Simulation summary

r2SCAN run on IrRh2Ti3 (space group P4/mmm) finished: partial DOS of Ti 3d states at E_F per eV and Ti atom = 1.01, partial DOS of Rh 4d states at E_F per eV and Rh atom = 0.32, partial DOS of Ir 5d states at E_F per eV and Ir atom = 0.25
r2SCAN run on NiPd4 (space group I4/mmm) finished: Bader volume averaged over Ni sites = 10.5 Å³, Bader volume averaged over Pd sites = 15.1 Å³